DFT results

When the thallium palladium oxide Tl2PdO2 (No. 36) is calculated with DFT-PBEsol, the E_f is -0.51 eV atom⁻¹.